[DFT-PBEsol] Cl4Cs3K (Cmmm), neutral missing Cs atom (v_Cs) (site 1 of 2), 32-atom cell: net spin moment of the cell = 0.962 μB, largest spin moment on one atom = 0.093 μB
[DFT (LDA)] Ga2AlSb3 (Pmm2), neutral Ga-on-Sb antisite (site 1 of 4), 24-atom cell (remark: doubtful): net spin moment of the cell = 0.358 μB, largest spin moment on one atom = 0.095 μB